compound; functional; remark; distance to the nearest Cu atom (at the step's foot) [Å]; Bader charge (at the step's foot) [e]; magnitude of its Hirshfeld spin moment (at the step's foot) [μB]
lone copper adatom at a close-packed step on Cu(100) whose edge has manganese in every second site; PBEsol; the added element's arrangement is assumed; 2.37; -0.03; 0.00